DFT results

[harmonic transition-state theory on r²SCAN+rVV10//rev-vdW-DF2] the reaction Rh(acac)(cod)* → Rh(cyclo[CCH2CH2CHCHCH2CH2CH])(acac)* + H* on Rh(211) precovered with 11.2 H per nm², 1.78 nm² cell, acac: acetylacetonate, cod: 1,5-cyclooctadiene (remark: the same calculation in rev-vdW-DF2 missed its lab check on clean surfaces' barriers; the slab's lower magnetic state isn't used; may be too fast, as any rise to the separated fragments isn't counted): log10 of the forward rate coefficient in s⁻¹ at 200 °C = 10.7, log10 of the forward rate coefficient in s⁻¹ at 300 °C = 11.2, log10 of the forward rate coefficient in s⁻¹ at 400 °C = 11.5, log10 of the reactive sticking probability at 300 °C, assuming no blocking by the layer = 0.0
[harmonic transition-state theory on RPBE//rev-vdW-DF2] reaction AlH3(N(CH3)3)* → AlH3* + N(CH3)3* on Al-terminated θ-CuAl2(001) precovered with 6.2 I per nm², surface cell area 1.46 nm² (remark: the layer rearranges into a higher form than its reference, and a lower one may exist; the surface itself rearranges; no saddle, and the path may rise further; may be too fast, as any rise to the separated fragments isn't counted; the reactant is unbound in this method, so this means little): log10 of the forward rate coefficient in s⁻¹ at 200 °C = 9.7, log10 of the forward rate coefficient in s⁻¹ at 300 °C = 10.4, log10 of the forward rate coefficient in s⁻¹ at 400 °C = 11.0
[harmonic transition-state theory on optB88-vdW//rev-vdW-DF2] reaction Ni(Me-amd)* → Ni(CH3NC(CH3)NCH2)* + H* on Al-terminated Ni2Al3(10-11), Me-amd: N,N'-dimethylacetamidinate (remark: the same calculation in rev-vdW-DF2 missed its lab check on barriers; the barrier may be too low, as DFT didn't follow the whole path): log10 of the forward rate coefficient in s⁻¹ at 200 °C = 6.3, log10 of the forward rate coefficient in s⁻¹ at 300 °C = 7.4, log10 of the forward rate coefficient in s⁻¹ at 400 °C = 8.3, common logarithm of the rate constant of the back reaction in s⁻¹ per site, at 300 °C and unit coverages = 3.9
[harmonic transition-state theory on rev-vdW-DF2] WOF4(ads) → WF4(ads) + O(ads) on tetragonal WSi2(112) (Si termination, Si precoverage 14.5 nm⁻²), surface cell area 1.24 nm² (remark: this method missed its lab check on clean surfaces' barriers; an adsorbed state may be short-lived; the search may have missed a lower arrangement of the layer; only an estimate, as no saddle converged; may be too fast, as any rise to the separated fragments isn't counted): log10 of the forward rate coefficient in s⁻¹ at 200 °C = 7.1, log10 of the forward rate coefficient in s⁻¹ at 300 °C = 7.9, log10 of the forward rate coefficient in s⁻¹ at 400 °C = 8.5
[harmonic transition-state theory on r²SCAN+rVV10//rev-vdW-DF2] CH3OH* → CH3* + OH* step on chd-precovered Ru(0001) (1.9 chd nm⁻²), 1.59 nm² cell, chd: 1,3-cyclohexadiene (remark: the same calculation in rev-vdW-DF2 missed its lab check on clean surfaces' barriers; a structure isn't fully relaxed): log10 of the forward rate coefficient in s⁻¹ at 200 °C = 0.6, log10 of the forward rate coefficient in s⁻¹ at 300 °C = 3.1, log10 of the forward rate coefficient in s⁻¹ at 400 °C = 4.8, common logarithm of the rate constant of the back reaction in s⁻¹ per site, at 300 °C and unit coverages = -7.0, log10 of the reactive sticking probability at 300 °C, assuming no blocking by the layer = -7.2
[harmonic transition-state theory on r²SCAN+rVV10//rev-vdW-DF2] reaction ZrCp2Cl2* + AlH2* → ZrCp2Cl* + AlH2Cl* on Al-terminated D023-ZrAl3(110) (remark: the same calculation in rev-vdW-DF2 missed its lab check on barriers; the path may rise further; only an estimate, as no saddle converged): log10 of the forward rate constant in site⁻¹ s⁻¹ at 200 °C and unit coverages = 9.3, log10 of the forward rate constant in site⁻¹ s⁻¹ at 300 °C and unit coverages = 9.8, log10 of the forward rate constant in site⁻¹ s⁻¹ at 400 °C and unit coverages = 10.2, common logarithm of the rate constant of the back reaction in s⁻¹ per site, at 300 °C and unit coverages = 4.3
[harmonic transition-state theory on optB88-vdW//rev-vdW-DF2] the reaction Si2Cl6* → 2 SiCl3* on Si-terminated PtSi(011) (axes b < a < c) precovered with 5.7 Cl per nm², 1.58 nm² cell (remark: the same calculation in rev-vdW-DF2 missed its lab check on clean surfaces' barriers; the surface itself rearranges; the layer rearranges into a higher form than its reference, and a lower one may exist; a lower path, on which other bonds change too, may exist; may be too fast, as any rise to the separated fragments isn't counted): log10 of the forward rate coefficient in s⁻¹ at 200 °C = -28.2, log10 of the forward rate coefficient in s⁻¹ at 300 °C = -21.3, log10 of the forward rate coefficient in s⁻¹ at 400 °C = -16.4
[harmonic transition-state theory on r²SCAN+rVV10//rev-vdW-DF2] the reaction SiHCl3* → SiHCl2* + Cl* on Si-terminated CoSi2(111) precovered with 6.3 CH2CHCH2 per nm², 1.12 nm² cell (remark: the same calculation in rev-vdW-DF2 missed its lab check on clean surfaces' barriers; the surface itself rearranges; the search may have missed a lower arrangement of the layer; the barrier may be too low, as DFT didn't follow the whole path): log10 of the forward rate coefficient in s⁻¹ at 200 °C = -27.5, log10 of the forward rate coefficient in s⁻¹ at 300 °C = -20.5, log10 of the forward rate coefficient in s⁻¹ at 400 °C = -15.6, log10 of the reactive sticking probability at 300 °C, assuming no blocking by the layer = -33.0
[harmonic transition-state theory on RPBE//rev-vdW-DF2] surface reaction N2H4* → NH2NH* + H* over Ir(211) in the presence of 1.6 adsorbed acac groups per nm², 1.82 nm² cell, acac: acetylacetonate (remark: the layer rearranges into a higher form than its reference, and a lower one may exist; the layer has a lower arrangement that the search missed; the layer rearranges into a lower form than its reference; the search may have missed a lower arrangement of the layer): log10 of the forward rate coefficient in s⁻¹ at 200 °C = 6.1, log10 of the forward rate coefficient in s⁻¹ at 300 °C = 7.4, log10 of the forward rate coefficient in s⁻¹ at 400 °C = 8.3, common logarithm of the rate constant of the back reaction in s⁻¹ per site, at 300 °C and unit coverages = 2.7
[harmonic transition-state theory on rev-vdW-DF2] *COH → *CO + *H on the Si/Ti-terminated Ti5Si3(0001) facet (remark: this method missed its lab check on barriers; the program warned about an electronic state): log10 of the forward rate coefficient in s⁻¹ at 200 °C = 11.7, log10 of the forward rate coefficient in s⁻¹ at 300 °C = 12.0, log10 of the forward rate coefficient in s⁻¹ at 400 °C = 12.2, common logarithm of the rate constant of the back reaction in s⁻¹ per site, at 300 °C and unit coverages = -6.8
[harmonic transition-state theory on RPBE//rev-vdW-DF2] the reaction CH2CHCH2* → CH2CHCH* + H* on Al/Ir-terminated IrAl(110) precovered with 3.9 Al per nm², 1.02 nm² cell (remark: the barrier may be too high, as the path starts above the reactants' lowest state): log10 of the forward rate coefficient in s⁻¹ at 200 °C = 1.2, log10 of the forward rate coefficient in s⁻¹ at 300 °C = 3.2, log10 of the forward rate coefficient in s⁻¹ at 400 °C = 4.6, common logarithm of the rate constant of the back reaction in s⁻¹ per site, at 300 °C and unit coverages = 0.4
[harmonic transition-state theory on optB88-vdW//rev-vdW-DF2] dissociation of adsorbed PF into adsorbed F and P on Al-terminated NiAl(100) (remark: the same calculation in rev-vdW-DF2 missed its lab check on barriers; no saddle, as the path falls straight to the products): log10 of the forward rate coefficient in s⁻¹ at 200 °C = 11.3, log10 of the forward rate coefficient in s⁻¹ at 300 °C = 11.5, log10 of the forward rate coefficient in s⁻¹ at 400 °C = 11.7, common logarithm of the rate constant of the back reaction in s⁻¹ per site, at 300 °C and unit coverages = -6.0
[harmonic transition-state theory on r²SCAN+rVV10//rev-vdW-DF2] reaction Hf(NH2)Cp2Cl* → Hf(HCl)Cp2(NH)* on Hf/N-terminated HfN(100) (remark: the same calculation in rev-vdW-DF2 missed its lab check on barriers; the barrier may be far too high, as the path may not begin at the reactant's lowest pose; the path's real top is probably higher; probably too high; only an estimate, as no saddle converged; a reactant or product has no intact minimum): log10 of the forward rate coefficient in s⁻¹ at 200 °C = -28.9, log10 of the forward rate coefficient in s⁻¹ at 300 °C = -21.1, log10 of the forward rate coefficient in s⁻¹ at 400 °C = -15.6
[harmonic transition-state theory on rev-vdW-DF2] reaction MoCp2* + H* → Mo(Cp)* + CpH* on Si-terminated Mo5Si3(110) (remark: this method missed its lab check on barriers; the saddle is only one stage's, and another may be higher; the barrier may be far too high, as the path may not begin at the reactant's lowest pose; DFT didn't follow the whole path; the saddle is mainly another motion than the bond's breaking): log10 of the forward rate constant in site⁻¹ s⁻¹ at 200 °C and unit coverages = -10.0, log10 of the forward rate constant in site⁻¹ s⁻¹ at 300 °C and unit coverages = -6.0, log10 of the forward rate constant in site⁻¹ s⁻¹ at 400 °C and unit coverages = -3.2, common logarithm of the rate constant of the back reaction in s⁻¹ per site, at 300 °C and unit coverages = -12.0
[harmonic transition-state theory on r²SCAN+rVV10//rev-vdW-DF2] reaction AlCpI2* → AlI2* + (Cp)* on Al/Rh-terminated RhAl(110) (remark: the same calculation in rev-vdW-DF2 missed its lab check on barriers; an adsorbate's ring lies on the surface, and has nearly left its metal; the barrier may be far too high, as the path may not begin at the reactant's lowest pose; only an estimate, as no saddle converged): log10 of the forward rate coefficient in s⁻¹ at 200 °C = 9.0, log10 of the forward rate coefficient in s⁻¹ at 300 °C = 9.6, log10 of the forward rate coefficient in s⁻¹ at 400 °C = 10.1
[harmonic transition-state theory on RPBE//rev-vdW-DF2] splitting of SiH2CH3* into co-products CH3* and SiH2* on the (111) face of platinum (remark: the path may rise further; only an estimate, as no saddle converged; further bonds break past the saddle): log10 of the forward rate coefficient in s⁻¹ at 200 °C = 12.0, log10 of the forward rate coefficient in s⁻¹ at 300 °C = 12.0, log10 of the forward rate coefficient in s⁻¹ at 400 °C = 12.0, common logarithm of the rate constant of the back reaction in s⁻¹ per site, at 300 °C and unit coverages = 9.0